Relaxed structures from a DFT study of an ordered monolayer of the thiol C11H24OS (R-SH → RS* + H*, R = 11-hydroxyundecyl, H* on a surface anion) on bare wurtzite ZnO(10-10)

They can include metastable forms, forms that only their symmetry keeps from distorting, and reference structures, such as a clean host or a free molecule. Many lattices were held, and may come from another functional. Learned potentials proposed many of the starting structures, and made any amorphous part.

A slab (33 C, 72 H, 35 O, 3 S and 32 Zn atoms), relaxed in rev-vdW-DF2 with the first 32 atoms held:
175
Lattice="12.9026 0 0 0 5.1962 0 0 0 48" pbc="T T F"
O 1.611 1.972 1
O 4.837 1.972 1
O 8.062 1.972 1
O 11.288 1.972 1
Zn 1.607 0.163 1.344
Zn 4.833 0.163 1.344
Zn 8.059 0.163 1.344
Zn 11.284 0.163 1.344
Zn 3.224 2.578 1.815
Zn 6.45 2.578 1.815
Zn 9.675 2.578 1.815
Zn 12.901 2.578 1.815
O 3.22 4.541 1.964
O 6.446 4.541 1.964
O 9.671 4.541 1.964
O 12.897 4.541 1.964
O 0.003 1.941 3.765
O 3.228 1.941 3.765
O 6.454 1.941 3.765
O 9.68 1.941 3.765
Zn -0.001 5.179 3.878
Zn 3.225 5.179 3.878
Zn 6.45 5.179 3.878
Zn 9.676 5.179 3.878
Zn 1.616 2.556 4.675
Zn 4.841 2.556 4.675
Zn 8.067 2.556 4.675
Zn 11.293 2.556 4.675
O 1.612 4.53 4.758
O 4.838 4.53 4.758
O 8.064 4.53 4.758
O 11.289 4.53 4.758
O 4.807 1.935 6.585
O 8.091 1.937 6.565
O 1.621 1.955 6.625
O 11.288 1.955 6.611
Zn 8.058 5.16 6.641
Zn 11.296 5.17 6.634
Zn 4.831 5.147 6.659
Zn 1.637 5.164 6.652
Zn 6.452 2.526 7.518
Zn 0.002 2.544 7.603
Zn 9.66 2.533 7.601
O -0.001 4.539 7.603
O 3.22 4.531 7.634
O 6.466 4.512 7.58
O 9.686 4.528 7.598
Zn 3.241 2.534 7.659
O 6.506 1.875 9.342
Zn 0.034 5.182 9.442
Zn 9.671 5.185 9.42
O 9.608 1.952 9.505
O 12.866 1.955 9.519
Zn 3.353 5.128 9.541
Zn 6.353 5.121 9.473
O 3.285 1.927 9.572
O 1.623 4.424 10.389
O 11.304 4.482 10.422
Zn 4.971 2.54 10.534
O 4.872 4.468 10.475
O 8.107 4.468 10.462
Zn 1.657 2.424 10.602
Zn 7.979 2.403 10.609
Zn 11.276 2.455 10.606
H 1.565 4.91 11.281
H 11.182 4.955 11.298
H 8.151 4.868 11.359
S 10.243 1.495 12.387
S 6.393 1.953 12.353
S 1.176 1.31 12.516
H 6.869 4.315 12.785
H 3.53 1.036 13.134
C 6.537 3.464 13.398
H 3.314 3.452 13.458
C 2.62 1.406 13.638
H 12.218 3.469 13.636
H 5.52 3.72 13.73
C 11.038 1.7 14.025
H 11.895 1.011 14.054
C 2.837 2.8 14.217
H 8.418 2.812 14.233
C 11.499 3.105 14.394
H 1.857 3.26 14.442
H 10.643 3.806 14.392
H 2.385 0.698 14.451
C 7.466 3.247 14.589
H 8.311 0.038 14.67
H 10.286 1.344 14.75
H 4.64 2.238 15.288
H 7.019 2.501 15.274
C 7.746 4.554 15.337
H 4.49 4.751 15.434
C 3.675 2.742 15.495
H 6.791 5.074 15.548
H 0.415 4.901 15.599
H 0.138 2.383 15.724
C 12.171 3.067 15.773
C 3.929 4.103 16.135
H 3.153 2.094 16.227
C 12.625 4.421 16.319
H 2.962 4.612 16.309
H 9.459 3.814 16.444
H 11.754 5.099 16.397
H 11.475 2.607 16.503
C 8.514 4.355 16.646
H 9.432 1.119 16.698
H 5.628 3.44 17.299
H 7.93 3.697 17.32
C 8.828 0.473 17.364
H 5.608 0.759 17.388
H 7.886 1.028 17.539
C 4.685 3.999 17.457
H 1.504 0.966 17.599
H 1.285 3.643 17.603
C 0.398 4.302 17.687
C 4.997 0.157 18.088
H 4.057 0.725 18.227
H 4.092 3.391 18.169
C 0.812 0.447 18.293
H 12.826 1.103 18.374
H 12.614 3.784 18.386
H 10.495 4.917 18.525
C 9.565 0.298 18.692
H 10.541 2.229 18.675
H 6.641 4.635 19.3
C 5.716 0.036 19.429
C 9.911 1.629 19.362
H 6.72 1.957 19.386
H 8.949 4.882 19.38
H 8.985 2.219 19.509
H 2.566 2.18 19.569
H 2.369 4.864 19.586
C 1.476 0.318 19.666
C 6.056 1.383 20.061
H 5.081 4.656 20.13
H 5.13 1.983 20.151
C 1.877 1.665 20.269
H 0.984 2.317 20.335
H 0.787 4.989 20.357
H 11.551 0.873 20.553
H 11.626 3.393 20.625
C 10.633 1.476 20.7
C 11.011 2.813 21.34
H 7.642 0.681 21.367
H 10 0.898 21.401
C 6.696 1.251 21.442
H 3.713 3.381 21.431
H 7.672 3.2 21.518
H 10.097 3.416 21.509
H 3.412 0.887 21.594
C 2.546 1.573 21.643
H 6.03 0.649 22.089
C 6.939 2.61 22.099
H 5.999 3.189 22.085
C 3.003 2.939 22.156
H 2.145 3.634 22.208
H 1.85 1.11 22.37
H 12.671 2.02 22.486
H 12.835 4.529 22.495
C 11.778 2.649 22.653
C 12.234 3.972 23.243
H 11.153 2.119 23.397
H 4.454 2.105 23.531
C 7.397 2.495 23.542
C 3.678 2.893 23.522
H 11.357 4.602 23.5
H 8.469 2.225 23.6
O 4.248 4.181 23.835
H 6.818 1.709 24.065
H 5.195 4.068 24.066
O 7.173 3.78 24.181
H 2.932 2.628 24.296
O 0.117 3.691 24.411
H 0.507 4.522 24.739
H 7.522 3.742 25.09

A slab (33 C, 72 H, 35 O, 3 S and 32 Zn atoms), relaxed in rev-vdW-DF2 with the first 32 atoms held:
175
Lattice="-6.4513 5.1962 0 -6.4513 -5.1962 0 0 0 48" pbc="T T F"
O -8.066 -3.225 1
O -4.84 -3.225 1
O -8.066 1.972 1
O -4.84 1.971 1
Zn -11.295 0.163 1.344
Zn -8.07 0.163 1.344
Zn -4.844 0.163 1.344
Zn -1.618 0.163 1.344
Zn -6.453 -2.618 1.815
Zn -9.678 2.578 1.815
Zn -6.453 2.578 1.815
Zn -3.227 2.578 1.815
O -9.682 -0.655 1.964
O -6.457 -0.655 1.964
O -3.231 -0.655 1.964
O -6.457 4.541 1.964
O -6.449 -3.255 3.765
O -9.674 1.941 3.765
O -6.449 1.941 3.765
O -3.223 1.941 3.765
Zn -9.678 -0.017 3.878
Zn -6.452 -0.017 3.878
Zn -3.227 -0.017 3.878
Zn -6.452 5.179 3.878
Zn -8.061 -2.64 4.675
Zn -4.836 -2.64 4.675
Zn -8.061 2.556 4.675
Zn -4.836 2.556 4.675
O -11.29 -0.666 4.758
O -8.065 -0.666 4.758
O -4.839 -0.666 4.758
O -1.613 -0.666 4.758
O -8.056 -3.255 6.593
O -4.836 -3.263 6.558
Zn -11.296 -0.046 6.643
Zn -8.059 -0.031 6.641
Zn -4.846 -0.022 6.644
O -8.06 1.95 6.603
O -4.85 1.956 6.616
Zn -1.604 -0.045 6.657
Zn -6.426 -2.662 7.572
O -9.672 -0.707 7.569
O -6.451 -0.655 7.629
O -3.243 -0.634 7.612
Zn -6.462 2.531 7.638
Zn -3.214 2.495 7.61
Zn -9.699 2.57 7.555
O -6.438 4.515 7.607
O -6.38 -3.266 9.423
Zn -9.696 0.014 9.367
O -9.768 1.954 9.404
Zn -3.155 -0.096 9.524
Zn -6.447 -0.042 9.486
Zn -0.087 -0.036 9.484
O -3.203 1.912 9.524
O -6.477 1.927 9.565
O -8.108 -0.758 10.387
O -11.276 -0.712 10.416
O -4.854 -0.727 10.536
O -1.594 -0.693 10.454
Zn -8.152 2.595 10.525
Zn -8.019 -2.857 10.552
Zn -4.828 2.437 10.6
Zn -4.888 -2.805 10.765
H -11.176 -0.331 11.319
H -8.223 -0.329 11.273
H -4.853 -0.248 11.405
S -9.421 1.49 12.154
S -6.752 -3.258 12.435
S -4.495 1.774 12.731
H -6.511 -0.861 12.876
H -5.953 3.724 13.131
C -7.02 -1.703 13.378
H -8.106 -1.506 13.36
H -1.961 -1.197 13.537
H -3.719 -1.138 13.698
C -5.437 2.988 13.771
C -9.338 2.061 13.879
C -2.812 -1.631 14.094
H -10.204 -0.925 14.191
H -8.466 1.566 14.336
H -6.219 2.431 14.315
H -10.242 1.652 14.365
C -6.547 -1.795 14.823
C -10.953 -1.508 14.76
H -5.479 -2.077 14.855
H -6.2 0.323 14.946
H -12.202 0.217 15.19
H -7.105 -2.593 15.345
H -3.933 2.921 15.32
H -7.828 -0.179 15.444
H -1.919 0.661 15.439
C -6.756 -0.449 15.513
C -2.671 -1.363 15.595
C -11.684 -0.588 15.748
H -3.661 0.556 15.709
C -2.693 0.106 16.003
H -8.181 3.371 15.952
H -3.483 -1.894 16.132
H -9.936 0.58 16.288
H -6.026 4.036 16.266
C -10.746 0.023 16.797
C -6.335 -0.393 16.977
H -5.905 1.723 16.978
H -5.276 -0.699 17.077
H -5.54 -3.451 17.235
H -8.331 -2.852 17.443
H -10.243 -0.79 17.354
H -7.575 1.322 17.403
C -2.471 0.263 17.506
H -6.924 -1.122 17.564
C -6.524 1.007 17.557
H -1.476 -0.147 17.769
C -11.444 0.958 17.79
H -3.591 2.087 17.808
C -2.575 1.698 18.015
H -3.205 -0.364 18.05
H -9.727 2.205 18.222
H -12.213 0.39 18.349
C -10.477 1.612 18.782
C -6.18 1.131 19.038
H -5.696 3.233 18.983
H -5.136 0.804 19.207
H -5.293 -1.899 19.296
H -9.905 0.824 19.309
H -7.393 2.894 19.343
H -8.257 -1.263 19.444
C -2.274 1.823 19.508
H -6.815 0.439 19.623
C -6.361 2.556 19.556
H -7.695 -3.731 19.702
C -4.708 -2.683 19.815
H -9.927 -1.62 19.894
C -8.881 -1.952 20.046
H -2.943 1.145 20.073
H -3.003 -1.412 20.202
H -5.446 -3.278 20.387
C -3.719 -2.028 20.782
H -11.915 -0.421 20.881
C -6.075 2.718 21.048
H -5.063 2.328 21.274
H -9.564 2.388 21.28
H -7.173 4.566 21.279
H -4.988 -0.369 21.372
C -8.514 -1.804 21.523
H -8.143 0.336 21.471
C -6.162 4.174 21.497
H -6.782 2.106 21.64
H -7.453 -2.086 21.667
C -4.372 -1.152 21.854
H -9.803 -0.104 21.882
C -8.747 -0.387 22.049
H -9.103 -2.522 22.127
H -2.652 0.126 22.18
H -5.069 -1.763 22.458
H -5.2 -3.984 22.557
C -3.337 -0.506 22.776
C -5.827 4.386 22.974
H -11.288 -1.252 23.192
C -5.782 -4.523 23.321
H -6.799 -4.091 23.35
H -2.722 -1.29 23.254
H -4.627 1.123 23.39
C -8.422 -0.226 23.531
H -6.562 3.861 23.611
H -7.341 -0.386 23.697
C -3.966 0.361 23.849
O -8.729 1.082 24.028
H -8.955 -1.003 24.117
H -9.676 1.087 24.3
H -4.584 -0.258 24.529
O -11.543 0.957 24.56
O -2.9 1.005 24.58
H -12.088 0.646 25.305
H -3.296 1.53 25.299

A slab (33 C, 72 H, 35 O, 3 S and 32 Zn atoms), relaxed in rev-vdW-DF2 with the first 32 atoms held:
175
Lattice="-6.4513 5.1962 0 -6.4513 -5.1962 0 0 0 48" pbc="T T F"
O -8.066 -3.225 1
O -4.84 -3.225 1
O -8.066 1.972 1
O -4.84 1.971 1
Zn -11.295 0.163 1.344
Zn -8.07 0.163 1.344
Zn -4.844 0.163 1.344
Zn -1.618 0.163 1.344
Zn -6.453 -2.618 1.815
Zn -9.678 2.578 1.815
Zn -6.453 2.578 1.815
Zn -3.227 2.578 1.815
O -9.682 -0.655 1.964
O -6.457 -0.655 1.964
O -3.231 -0.655 1.964
O -6.457 4.541 1.964
O -6.449 -3.255 3.765
O -9.674 1.941 3.765
O -6.449 1.941 3.765
O -3.223 1.941 3.765
Zn -9.678 -0.017 3.878
Zn -6.452 -0.017 3.878
Zn -3.227 -0.017 3.878
Zn -6.452 5.179 3.878
Zn -8.061 -2.64 4.675
Zn -4.836 -2.64 4.675
Zn -8.061 2.556 4.675
Zn -4.836 2.556 4.675
O -11.29 -0.666 4.758
O -8.065 -0.666 4.758
O -4.839 -0.666 4.758
O -1.613 -0.666 4.758
O -8.077 -3.261 6.568
O -4.838 -3.259 6.574
Zn -11.302 -0.044 6.642
Zn -8.077 -0.025 6.641
Zn -1.606 -0.043 6.647
O -4.833 1.946 6.614
O -8.07 1.955 6.616
Zn -4.829 -0.037 6.653
Zn -6.463 -2.611 7.519
O -9.688 -0.697 7.588
O -3.209 -0.655 7.619
O -6.465 -0.618 7.61
Zn -6.446 2.488 7.635
Zn -3.207 2.497 7.625
Zn -9.702 2.553 7.592
O -6.452 4.48 7.6
O -6.503 -3.275 9.337
Zn -9.682 -0.044 9.415
Zn -0.019 -0.004 9.409
Zn -6.369 -0.078 9.532
Zn -3.324 -0.061 9.516
O -9.751 1.916 9.47
O -3.171 1.922 9.526
O -6.44 1.947 9.582
O -11.318 -0.704 10.428
O -8.088 -0.747 10.417
Zn -4.934 -2.659 10.528
O -4.832 -0.731 10.456
O -1.589 -0.728 10.477
Zn -8.03 -2.781 10.641
Zn -8.11 2.415 10.566
Zn -4.81 2.376 10.664
H -11.276 -0.288 11.319
H -8.173 -0.273 11.299
H -1.602 -0.369 11.392
S -6.415 -3.321 12.306
S -8.997 1.414 12.391
H -5.788 -1.022 12.726
S -3.902 2.008 12.7
H -11.116 -0.903 13.233
C -6.373 -1.763 13.299
H -7.413 -1.405 13.362
H -7.574 3.998 13.65
C -4.496 3.363 13.801
H -7.121 1.609 13.907
C -8.175 1.928 13.936
H -2.848 -1.409 13.997
H -5.469 3.048 14.213
C -8.293 3.415 14.26
H -9.04 -1.132 14.529
H -4.785 -2.377 14.641
C -5.798 -1.937 14.701
H -8.675 1.343 14.726
H -5.108 0.109 14.808
C -9.981 -1.536 14.945
H -6.422 -2.644 15.278
C -5.757 -0.572 15.394
H -6.773 -0.135 15.351
H -10.923 0.364 15.37
H -9.715 -2.475 15.467
H -0.793 0.459 15.642
C -8.023 3.641 15.748
C -10.585 -0.532 15.931
H -2.541 0.374 15.898
H -7.051 3.185 16.021
C -1.58 -0.095 16.188
H -8.785 3.083 16.328
H -11.499 -0.967 16.381
H -8.719 0.341 16.609
H -4.28 -0.965 16.944
C -5.311 -0.573 16.856
H -4.723 1.509 16.879
C -9.637 -0.097 17.048
H -6.416 1.224 17.301
H -5.955 -1.256 17.442
H -10.71 1.749 17.41
C -5.39 0.834 17.453
H -7.085 -3.123 17.641
H -9.298 -0.982 17.62
C -1.364 0.041 17.695
H -8.819 -3.259 17.962
C -10.274 0.918 18
H -6.849 4.77 17.967
C -7.837 -3.715 18.198
H -2.141 -0.544 18.228
H -11.126 0.442 18.524
H -8.47 2.001 18.498
C -5.048 0.931 18.939
H -4.466 3.012 18.897
C -9.296 1.486 19.028
H -4.024 0.551 19.117
H -6.178 2.746 19.247
H -3.981 -1.916 19.469
H -5.725 0.274 19.517
C -5.162 2.362 19.464
H -6.961 -1.516 19.614
H -8.821 0.655 19.585
C -7.564 -3.59 19.697
H -6.561 -4.003 19.921
C -3.487 -2.739 20.021
H -8.666 -1.762 20.008
C -7.648 -2.152 20.205
H -1.834 0.978 20.256
H -8.155 3.594 20.446
H -4.296 -3.259 20.57
H -10.651 -0.643 20.829
C -4.883 2.511 20.959
C -8.926 3.034 21.012
H -3.886 2.09 21.195
H -5.928 4.39 21.16
C -4.937 3.968 21.414
H -5.615 1.917 21.539
H -8.389 2.209 21.517
H -3.632 -0.419 21.592
H -6.906 0.138 21.645
C -7.331 -1.993 21.693
H -6.282 -2.294 21.882
H -8.597 -0.264 21.961
C -3.072 -1.242 22.079
C -7.56 -0.566 22.193
H -7.958 -2.692 22.28
H -1.258 -0.107 22.379
H -10.379 0.975 22.593
H -3.81 -1.804 22.684
C -11.113 -1.034 22.906
C -1.985 -0.671 22.991
H -5.62 -4.293 23.163
H -10.141 -1.491 23.166
C -11.072 0.445 23.267
H -5.432 3.644 23.506
H -7.885 3.696 23.469
H -3.114 1.072 23.608
C -7.329 -0.394 23.693
H -6.257 -0.531 23.926
C -2.515 0.258 24.065
H -7.884 -1.177 24.248
O -7.697 0.908 24.162
H -8.643 0.88 24.431
O -10.557 0.698 24.592
H -3.172 -0.296 24.764
O -1.382 0.812 24.77
H -11.238 0.444 25.241
H -8.163 -3.789 25.467

A slab (22 C, 48 H, 26 O, 2 S and 24 Zn atoms), relaxed in rev-vdW-DF2 with the first 24 atoms held:
122
Lattice="9.677 0 0 0 5.1962 0 0 0 48" pbc="T T F"
O 1.611 1.972 1
O 4.837 1.972 1
O 8.062 1.972 1
Zn 1.607 0.163 1.344
Zn 4.833 0.163 1.344
Zn 8.059 0.163 1.344
Zn 3.224 2.578 1.815
Zn 6.45 2.578 1.815
Zn 9.676 2.578 1.815
O 3.22 4.541 1.964
O 6.446 4.541 1.964
O 9.671 4.541 1.964
O 0.003 1.941 3.765
O 3.228 1.941 3.765
O 6.454 1.941 3.765
Zn -0.001 5.179 3.878
Zn 3.225 5.179 3.878
Zn 6.45 5.179 3.878
Zn 1.616 2.556 4.675
Zn 4.841 2.556 4.675
Zn 8.067 2.556 4.675
O 1.612 4.53 4.758
O 4.838 4.53 4.758
O 8.064 4.53 4.758
O 1.672 1.945 6.575
O 8.007 1.938 6.579
O 4.846 1.957 6.636
Zn 1.633 5.168 6.641
Zn 4.86 5.167 6.652
Zn 8.036 5.153 6.654
Zn 9.676 2.539 7.448
O 0.014 4.518 7.536
Zn 3.236 2.541 7.638
O 3.238 4.537 7.626
Zn 6.453 2.541 7.673
O 6.439 4.539 7.652
O 0.022 1.881 9.268
Zn 9.564 5.127 9.414
Zn 3.276 5.19 9.455
O 6.479 1.941 9.596
O 3.203 1.964 9.581
Zn 6.557 5.142 9.561
O 1.638 4.494 10.415
Zn 1.501 2.424 10.481
Zn 8.191 2.549 10.485
O 4.846 4.45 10.458
O 8.104 4.478 10.452
Zn 4.884 2.439 10.693
H 1.602 4.849 11.33
H 4.774 4.946 11.341
S 0.009 1.977 12.26
H 0.076 4.391 12.542
S 4.426 1.368 12.65
H 6.785 0.872 13.11
C 0.14 3.533 13.227
H 2.283 3.294 13.474
C 5.933 1.24 13.708
H 6.65 3.282 13.695
H 8.914 3.584 13.852
H 1.859 0.461 14.029
C 1.395 3.544 14.087
H 5.684 0.456 14.444
C 6.286 2.538 14.431
H 1.32 2.737 14.839
C 1.625 4.886 14.783
H 5.367 2.967 14.872
H 8.246 1.875 15.106
H 0.695 0.021 15.286
H 3.664 4.409 15.3
C 7.329 2.328 15.537
H 8.015 4.39 15.561
H 3.435 1.659 15.665
C 2.759 4.808 15.801
H 6.943 1.586 16.262
C 7.689 3.616 16.283
C 3.093 0.953 16.447
H 2.498 4.073 16.587
H 6.777 4.026 16.761
H 2.171 1.395 16.876
H 0.003 2.998 16.873
H 5.067 0.379 17.116
H 9.507 0.271 17.315
C 8.776 3.43 17.346
H 4.879 2.872 17.416
C 4.151 0.837 17.541
H 8.439 2.683 18.09
C 9.153 4.729 18.061
C 4.511 2.171 18.19
H 3.798 0.134 18.32
H 8.244 5.174 18.512
H 3.595 2.636 18.604
H 1.444 4.088 18.699
H 6.472 1.573 18.87
H 1.308 1.38 19.047
C 0.542 4.554 19.144
H 6.268 4.069 19.2
C 5.556 2.031 19.295
C 0.938 0.674 19.815
H 0.183 3.845 19.913
C 5.92 3.353 19.968
H 5.188 1.318 20.057
H 0.036 1.151 20.248
H 5.013 3.796 20.424
H 2.886 0.013 20.488
H 7.896 2.717 20.608
H 2.798 2.52 20.736
H 7.751 0.014 20.87
C 1.993 0.513 20.91
C 6.996 3.193 21.042
C 2.409 1.85 21.526
C 7.399 4.517 21.659
H 1.613 5.03 21.695
H 6.632 2.52 21.841
H 1.531 2.362 21.961
H 4.336 1.123 22.19
H 6.524 4.986 22.154
C 3.478 1.699 22.592
O 8.449 4.268 22.614
O 3.903 3.02 22.99
H 8.75 5.123 22.971
H 3.08 1.138 23.459
H 4.546 2.932 23.717

A slab (22 C, 48 H, 26 O, 2 S and 24 Zn atoms), relaxed in rev-vdW-DF2 with the first 24 atoms held:
122
Lattice="-6.4513 5.1962 0 -3.2257 -5.1962 0 0 0 48" pbc="T T F"
O -4.84 -3.225 1
O -8.066 1.972 1
O -4.84 1.972 1
Zn -8.07 0.163 1.344
Zn -4.844 0.163 1.344
Zn -1.618 0.163 1.344
Zn -3.227 -2.618 1.815
Zn -6.453 2.578 1.815
Zn -3.227 2.578 1.815
O -6.457 -0.655 1.964
O -3.231 -0.655 1.964
O -6.457 4.541 1.964
O -3.223 -3.256 3.765
O -6.449 1.941 3.765
O -3.223 1.941 3.765
Zn -6.452 -0.017 3.878
Zn -3.227 -0.017 3.878
Zn -6.452 5.179 3.878
Zn -4.836 -2.64 4.675
Zn -8.061 2.556 4.675
Zn -4.836 2.556 4.675
O -8.065 -0.666 4.758
O -4.839 -0.666 4.758
O -1.613 -0.666 4.758
O -4.862 -3.252 6.573
Zn -4.852 -0.025 6.647
O -8.042 1.931 6.579
O -4.838 1.956 6.628
Zn -8.072 -0.048 6.652
Zn -1.614 -0.037 6.651
Zn -3.227 -2.627 7.499
O -6.457 -0.668 7.638
O -3.244 -0.635 7.61
Zn -6.466 2.52 7.627
Zn -3.21 2.523 7.623
O -6.45 4.497 7.58
O -3.242 -3.313 9.308
Zn -3.147 -0.06 9.515
Zn -0.129 -0.074 9.453
Zn -6.459 -0.013 9.477
O -3.157 1.949 9.542
O -6.482 1.95 9.568
Zn -1.747 -2.641 10.494
O -8.092 -0.702 10.45
O -4.861 -0.728 10.467
O -1.619 -0.72 10.46
Zn -4.733 -2.793 10.574
Zn -4.807 2.434 10.571
H -8.163 -0.319 11.352
H -4.862 -0.256 11.35
S -3.212 -3.376 12.285
S -4.535 1.591 12.64
H -6.553 2.975 12.834
H -2.696 -1.1 12.966
C -3.033 -2.005 13.499
C -5.88 2.472 13.549
H -5.056 -1.248 13.694
H -7.924 -0.97 13.99
H -6.482 1.711 14.077
H -2.216 -2.329 14.163
C -4.278 -1.709 14.33
C -5.314 3.486 14.538
H -0.61 -0.435 14.615
H -4.71 -2.646 14.728
H -3.31 0.082 15.043
H -4.625 2.971 15.234
C -6.413 4.206 15.32
C -3.889 -0.76 15.47
H -5.722 0.386 15.61
H -7.061 3.456 15.816
H -8.478 0.748 15.888
H -3.199 -1.29 16.156
C -5.049 -0.181 16.28
C -9.103 -0.027 16.377
H -4.418 -3.976 16.501
H -5.664 -0.997 16.708
H -3.872 1.499 16.954
H -8.426 -0.57 17.066
C -3.76 -4.547 17.184
C -4.54 0.733 17.397
H -6.267 2.033 17.523
H -1.179 -0.128 17.642
H -2.546 -2.875 17.818
H -3.9 0.145 18.083
C -5.631 1.435 18.204
C -3.223 -3.625 18.274
H -4.925 -2.287 18.391
H -6.304 0.68 18.658
H -4.386 3.088 18.842
H -9.041 0.984 18.969
C -4.303 -2.897 19.074
C -5.069 2.344 19.301
H -6.777 3.661 19.391
H -4.992 -3.633 19.533
H -2.995 -1.294 19.678
H -4.44 1.747 19.989
C -6.151 3.075 20.093
C -3.692 -2.012 20.156
H -5.32 -0.591 20.39
H -6.836 2.334 20.552
H -8.098 -0.494 20.737
H -3.067 -2.639 20.819
C -4.683 -1.238 21.025
H -0.776 0.249 21.057
C -5.616 4.011 21.181
H -5.352 -1.946 21.546
H -3.238 0.296 21.511
C -0.288 -0.372 21.831
H -5.067 3.425 21.944
C -3.914 -0.399 22.044
H -1.064 -1.059 22.213
H -5.452 1.083 22.447
H -3.283 -1.075 22.645
H -8.607 1.111 22.643
C -3.054 -4.647 22.958
C -4.759 0.415 22.997
O -4.016 -3.645 23.31
H -1.663 1.148 23.508
H -5.357 -0.247 23.651
H -9.216 -0.051 23.846
O -3.835 1.204 23.788
H -4.32 1.642 24.509

A slab (22 C, 48 H, 26 O, 2 S and 24 Zn atoms), relaxed in rev-vdW-DF2 with the first 24 atoms held:
122
Lattice="9.677 0 0 0 5.1962 0 0 0 48" pbc="T T F"
O 1.611 1.972 1
O 4.837 1.972 1
O 8.062 1.972 1
Zn 1.607 0.163 1.344
Zn 4.833 0.163 1.344
Zn 8.059 0.163 1.344
Zn 3.224 2.578 1.815
Zn 6.45 2.578 1.815
Zn 9.676 2.578 1.815
O 3.22 4.541 1.964
O 6.446 4.541 1.964
O 9.671 4.541 1.964
O 0.003 1.941 3.765
O 3.228 1.941 3.765
O 6.454 1.941 3.765
Zn -0.001 5.179 3.878
Zn 3.225 5.179 3.878
Zn 6.45 5.179 3.878
Zn 1.616 2.556 4.675
Zn 4.841 2.556 4.675
Zn 8.067 2.556 4.675
O 1.612 4.53 4.758
O 4.838 4.53 4.758
O 8.064 4.53 4.758
O 1.66 1.945 6.58
O 8.025 1.935 6.583
O 4.86 1.953 6.625
Zn 1.622 5.164 6.643
Zn 8.038 5.149 6.654
Zn 4.858 5.163 6.652
Zn 0.001 2.534 7.483
O 0.005 4.516 7.55
Zn 3.244 2.545 7.61
O 3.233 4.538 7.613
O 6.439 4.529 7.648
Zn 6.462 2.531 7.667
O 0.03 1.878 9.318
Zn 9.564 5.11 9.435
O 3.253 1.963 9.533
Zn 3.247 5.187 9.452
O 6.52 1.924 9.587
Zn 6.549 5.126 9.553
O 1.624 4.466 10.389
O 4.829 4.451 10.441
Zn 1.592 2.428 10.485
Zn 8.23 2.567 10.471
O 8.088 4.469 10.477
Zn 4.913 2.432 10.657
H 1.454 4.902 11.266
H 4.732 4.95 11.317
S 0.32 1.607 12.193
H 6.81 0.359 12.47
S 4.589 1.418 12.653
C 6.223 0.822 13.284
H 6.798 1.684 13.662
H 1.98 2.61 13.667
H 2.06 0.077 13.79
C 1.085 1.99 13.832
H 5.286 4.213 14.006
H 7.752 3.821 14.14
H 0.366 2.574 14.426
C 5.955 5.005 14.394
C 1.452 0.668 14.501
H 0.529 0.085 14.682
C 7.222 4.355 14.954
H 5.401 0.307 15.213
H 7.921 5.134 15.315
H 3.181 1.366 15.592
H 3.125 4.042 15.66
C 2.244 0.815 15.801
H 8.569 2.047 15.828
H 6.144 2.657 15.758
C 6.901 3.392 16.1
C 2.571 4.645 16.407
H 1.678 1.425 16.529
C 8.118 2.647 16.641
H 1.626 4.095 16.595
H 8.895 3.376 16.947
H 6.421 3.956 16.923
H 4.333 0.044 17.513
H 9.455 0.373 17.498
H 7.015 1.002 17.516
H 4.217 2.718 17.558
C 3.378 4.71 17.702
C 7.799 1.725 17.817
C 9.022 0.965 18.328
C 3.673 3.333 18.3
H 2.836 0.129 18.445
H 2.718 2.803 18.485
H 0.13 1.689 18.624
H 7.362 2.319 18.644
H 0.727 3.921 19.165
H 7.939 4.507 19.201
H 5.442 3.909 19.4
C 8.72 0.038 19.502
H 5.252 1.377 19.474
C 4.479 3.396 19.598
C 0.272 4.481 20.006
C 4.759 2.028 20.221
H 1.034 0.011 20.345
H 8.287 0.623 20.335
H 3.948 4.033 20.331
H 3.802 1.53 20.469
H 1.645 2.206 20.811
H 8.879 2.776 20.812
C 9.629 3.517 21.147
H 6.596 2.585 21.211
H 6.274 0.036 21.366
C 5.631 2.11 21.474
C 1.184 2.772 21.638
H 1.943 3.489 22.012
H 9.171 4.074 21.987
C 5.894 0.747 22.12
H 5.163 2.786 22.213
H 4.949 0.322 22.507
O 0.884 1.786 22.646
H 7.862 1.234 22.867
C 6.901 0.839 23.251
H 0.475 2.253 23.398
O 7.095 4.709 23.798
H 6.534 1.531 24.033
H 7.681 4.785 24.572
